First-principles data

Task: estimate the HSE06 result for Rb2PdCl2F4 [I4/mmm].
Answer: theoretical band gap 2.9 eV

Q: What does HSE06 give for TlSbSeS [No. 2]?
A: The theoretical band gap is 1.2 eV.

Q: What does HSE06 give for Mg3Ti2VN6 [P-1]?
A: The theoretical band gap is 1.4 eV.

Q: What does HSE06 give for PuK₂CsI₆ [No. 146]?
A: The theoretical band gap is 3.0 eV.